Calculated properties

gas-phase dissociative ionization e⁻ + BHMeCl → BMeCl + H⁺ + 2 e⁻
functional: ωB97M-V//ωB97X-D3(BJ)
remark: not checked against measurements
thermodynamic threshold (T = 0 K): 17.94 eV

gas-phase dissociative electron attachment e⁻ + Hdmpd → CH3CCHC(CH2)CH3⁻ + CH3, parent molecule: 2,4-dimethyl-1,3-pentadiene
functional: CCSD(T)//ωB97X-D3(BJ)
remark: not checked against measurements
thermodynamic threshold (T = 0 K): 3.04 eV

gas-phase dissociative electron attachment e⁻ + Mo(O)MeCl → Mo(O)Me⁻ + Cl
functional: ωB97M-V//ωB97X-D3(BJ)
remark: not checked against measurements; a ground state's spin is unsure
thermodynamic threshold (T = 0 K): 3.59 eV

the gas-phase dissociative electron attachment e⁻ + WOCl → WO + Cl⁻
functional: PBE0-D3(BJ)//ωB97X-D3(BJ)
remark: not checked against measurements; a ground state's spin is unsure
thermodynamic threshold (T = 0 K): 1.20 eV